Task: estimate the HSE06 result for a Si dangling bond (backed by three Si, a centre of the Pb family) with added F near the interface of Si(001)/SiO2 interface, model 3 (Si side of interface 1, d = 0.9 Å) (remark: one site in one model).
Answer: net spin moment (charge state 0) 0.00 μB, length of the F atom's shortest bond, to Si (charge state 0) 1.612 Å and intrinsic atomic orbital (IAO) charge of the F atom (charge state 0) -0.54 e

Task: estimate the HSE06 result for (OH)_S defect in isolated 1L 1T-HfS2 (remark: a carrier spreads over the cell; such sites, shapes and spins missed their lab check).
Answer: net spin moment (charge 0) 1 μB

Q: What does HSE06 give for an O vacancy near the interface of amorphous Al2O3 on amorphous In3GaZn2O8 (1.2 Å into the amorphous Al2O3 from interface 1, at a site bonded to 3 Al) (remark: one site in one model)?
A: The net spin moment (charge state +1) is 1 μB, the shortest distance across the vacancy, Al-Al (charge state +1) is 3.07 Å and the largest Hirshfeld spin of one atom, on Al (charge state +1) is 0.29 μB.

Q: What does HSE06 give for Ge replacing one Sn atom in isolated 1L puckered SnSe (remark: such sites, shapes and spins missed their lab check)?
A: The net spin moment (charge +2) is 0.0 μB, the distance from the Ge atom to its nearest neighbour, Se (charge +2) is 2.35 Å, the Bader charge of the Ge atom (charge +2) is 1.07 e, the net spin moment (charge 0) is 0.0 μB, the distance from the Ge atom to its nearest neighbour, Se (charge 0) is 2.50 Å and the Bader charge of the Ge atom (charge 0) is 0.76 e.